DFT results

[rVV10] As3P (space group #2): lowest optical phonon at the zone centre (negative if imaginary) = 64.12 cm⁻¹
[r²SCAN] TaTi2C (space group P63/mmc): energy of formation = -0.50 eV per atom
[HSE06] ordered Ga0.4Al0.6Bi (space group #119), lattice parameters set to Ga2Al3Sb5 values: calculated band gap = 0.24 eV
[r2SCAN-L] ordered K2S0.5Se0.5 (space group #12) (remark: doubtful: it includes the strain energy of another functional's geometry): energy of formation = -1.07 eV per atom
[HSE06] ordered GaP0.2As0.4Sb0.4 (space group #44): calculated smallest direct gap = 0.966 eV
[r²SCAN] alpha-ThSi2-type LaGe2 (space group I41/amd), +0.5% uniaxial strain along [001]: density of states within about 0.2 eV of the Fermi level = 0.366 states/eV per atom
[GW (G0W0@r2SCAN)] C2H3AgClN (space group #11): calculated smallest direct gap = 5.710 eV
[r²SCAN] ordered Mg0.5Cd0.5S0.25Te0.75 (space group #8), P = 1 GPa (remark: without LO-TO splitting): top optical phonon = 299 cm⁻¹
[AM05] InGa2Al3Sb6 (space group #25) (remark: doubtful: it includes the strain energy of another functional's geometry): energy of formation = -0.09 eV per atom
[PET-MAD-S 1.6 (machine-learned potential)] CsBrF2 (space group #166): shear modulus (Hill average) = 9.36 GPa, Young's modulus (Hill average) = 24.06 GPa, elastic constant C11 = 24.43 GPa, elastic constant C12 = 11.20 GPa, elastic constant C13 = 12.28 GPa, elastic constant C33 = 59.84 GPa
[rigid-ion Morse (force field)] ZrSnO4 (space group #65), P = 8 GPa (remark: without LO-TO splitting): top optical phonon = 944 cm⁻¹
[PET-OMAD-S (machine-learned potential)] Pb5SnS2Te4 (space group #6): lowest optical phonon at the zone centre (negative if imaginary) = 24.73 cm⁻¹
[TASK] AgTlGeCl6 (space group P312): mean electron mass = 1.48 electron masses
[LDA] Ca2Mg3La (space group #123): volume = 29.9 Å³ per atom
[PET-MAD-S 1.6 (machine-learned potential)] BaHN (space group #62) (remark: without LO-TO splitting): top optical phonon = 3208 cm⁻¹
[r2SCAN+rVV10] Ta2MoSe4Te2 (space group #156), under uniaxial strain of -3.6% in the [11-20] direction, other dimensions fixed (remark: without LO-TO splitting): top optical phonon = 292 cm⁻¹